Simulation summary

rhombohedral Sn2GaAgO6 (R3, No. 146); SevenNet-0 (machine-learned potential) (remark: without LO-TO splitting); highest phonon wavenumber at q = 0 (without LO–TO splitting): 632 1/cm